Crystal	Symmetry	Case	Method	Density of states within about 0.4 eV of the Fermi level [states/eV per atom]
Au1 Cu2 Pt9	#123	neutral Pt vacancy (site 4 of 4), 48-atom cell	r2SCAN+SOC	0.876